Calculated properties

- bare hexagonal La₂O₃(0001), ordered monolayer of the carboxylic acid C5H10O2 (R-COOH → RCOO* + H*, R = butyl, H* on a surface anion), 3.74 molecules per nm², 2 per cell: rev-vdW-DF2 (remark: this kind of calculation missed its lab check; includes a rearrangement of the surface) d_SAM (top uncoated-surface atom to top adsorbate atom, excl. H) 4.8 angstrom
- pristine NiAl(110), ordered monolayer of the thiol C18H38S (R-SH → RS* + ½ H2, R = octadecyl), 4.33 molecules per nm², 1 per cell: rev-vdW-DF2 (remark: this kind of calculation missed its lab check) d_SAM (top uncoated-surface atom to top adsorbate atom, excl. H) 19.3 angstrom
- clean nickel (111) surface, ordered monolayer of the thiol C10H5F17S (R-SH → RS* + ½ H2, R = 1H,1H,2H,2H-perfluorodecyl), 2.4 molecules per nm², 1 per cell: rev-vdW-DF2 (remark: this kind of calculation missed its lab check) d_SAM (top uncoated-surface atom to top adsorbate atom, excl. H) 10.4 angstrom
- bare tetragonal SrTiO3(001), SrO-ended, ordered monolayer of the amine C8H19N (R-NH2 → RNH2*, R = octyl), 3.3 molecules per nm², 1 per cell: rev-vdW-DF2 (remark: this kind of calculation missed its lab check) d_SAM (top uncoated-surface atom to top adsorbate atom, excl. H) 7.8 angstrom